Calculated properties

Calculations on a sheet of In5GaTe4Se2 with SevenNet-0 (machine-learned potential) yield an alloy formation energy referenced to the corresponding In5GaSe6 and In5GaTe6 sheets of -0.921 meV atom⁻¹.